Computed values

r2SCAN+rVV10 gives tetragonal CsGa2LiSe2Te2 (I-4m2) a ΔEf of -0.89 eV/atom.
HSEsol gives tetragonal CdCu16PoSi7Te32Zn7 (P-42m) a ΔEf of -0.27 eV/atom.
r²SCAN gives tetragonal InO4Te2Ti5 (P4/mmm) a ΔEf of -2.03 eV/atom.
r²SCAN gives tetragonal GeNiPt (P4/nmm) a ΔEf of -0.37 eV/atom.
optB86b-vdW predicts that orthorhombic Ge2SSeSn2Te2 (Pmc2_1) has a ΔEf of -0.28 eV/atom.
r2SCAN+rVV10 predicts that Ag3SbSe2S2 (C2) has a ΔEf of -0.14 eV/atom.
r²SCAN gives Ba2IrNbO6 (Fm-3m) a ΔEf of -2.62 eV/atom.
r²SCAN predicts that cubic Mg2Nd (Fd-3m) has a ΔEf of -0.13 eV/atom.